First-principles data

Within Boltzmann equation in PET-MAD, on a structure that the potential relaxed and DFT didn't, shandite-type Co3InSnS2 (temperature: 300) is found to have a directionally averaged lattice contribution to the thermal conductivity at 300 K (MLFF + BTE) of 3.89 W/(m·K), a phonon thermal conductivity in the direction of highest conductivity at 300 K from Boltzmann transport calculations with an ML potential of 4.51 W/(m·K), a smallest principal value of the MLIP-based BTE lattice thermal conductivity tensor at 300 K of 2.66 W/(m·K), a highest-to-lowest directional ratio of lattice thermal conductivity κ_l at 300 K obtained by solving the BTE with a machine learning potential (MLP) of 1.69, a direction-averaged LTC in the isotopically pure limit at 300 K (MLP-based phonon BTE) of 3.95 W/(m·K) and a mean relative phonon linewidth at 300 K (BTE, machine-learning potential) of 2.11 %.
Hg2SnP2Se (space group I-4m2) (temperature: 300) was studied in Boltzmann equation in PET-MAD, on a structure that the potential relaxed and DFT didn't, where its directionally averaged lattice contribution to the thermal conductivity at 300 K (MLFF + BTE) equals 2.30 W/(m·K), its phonon thermal conductivity in the direction of highest conductivity at 300 K from Boltzmann transport calculations with an ML potential equals 2.79 W/(m·K), its smallest principal value of the MLIP-based BTE lattice thermal conductivity tensor at 300 K equals 1.32 W/(m·K), its highest-to-lowest directional ratio of lattice thermal conductivity κ_l at 300 K obtained by solving the BTE with a machine learning potential (MLP) equals 2.11, its direction-averaged LTC in the isotopically pure limit at 300 K (MLP-based phonon BTE) equals 2.34 W/(m·K) and its mean relative phonon linewidth at 300 K (BTE, machine-learning potential) equals 2.81 %.
Mg2NiO3 (space group C2/m, #12) (temperature: 300) was studied in Boltzmann equation in PET-OMat, on a structure that the potential relaxed and DFT didn't (remark: without scattering by spins), where its directionally averaged lattice contribution to the thermal conductivity at 300 K (MLFF + BTE) equals 18.88 W/(m·K), its phonon thermal conductivity in the direction of highest conductivity at 300 K from Boltzmann transport calculations with an ML potential equals 21.00 W/(m·K), its smallest principal value of the MLIP-based BTE lattice thermal conductivity tensor at 300 K equals 17.79 W/(m·K), its highest-to-lowest directional ratio of lattice thermal conductivity κ_l at 300 K obtained by solving the BTE with a machine learning potential (MLP) equals 1.18, its direction-averaged LTC in the isotopically pure limit at 300 K (MLP-based phonon BTE) equals 19.64 W/(m·K) and its lattice thermal conductivity along the a axis at 300 K from the Boltzmann transport equation with a machine learning interatomic potential equals 20.87 W/(m·K).
CaHgO2 (space group R-3m) (temperature: 300) was studied in Boltzmann equation in PET-MAD, on a structure that the potential relaxed and DFT didn't, where its directionally averaged lattice contribution to the thermal conductivity at 300 K (MLFF + BTE) equals 13.70 W/(m·K), its phonon thermal conductivity in the direction of highest conductivity at 300 K from Boltzmann transport calculations with an ML potential equals 16.76 W/(m·K), its smallest principal value of the MLIP-based BTE lattice thermal conductivity tensor at 300 K equals 12.18 W/(m·K), its highest-to-lowest directional ratio of lattice thermal conductivity κ_l at 300 K obtained by solving the BTE with a machine learning potential (MLP) equals 1.38, its direction-averaged LTC in the isotopically pure limit at 300 K (MLP-based phonon BTE) equals 13.91 W/(m·K) and its mean relative phonon linewidth at 300 K (BTE, machine-learning potential) equals 2.26 %.